{"formula": "hexagonal MoTaC₂", "sg": "P6̄m2", "case": "niobium dopant on a tantalum site, x_Nb = 25%", "xc": "MS2", "N(E) within ~0.4 eV of E_F [states/eV per atom]": 0.518}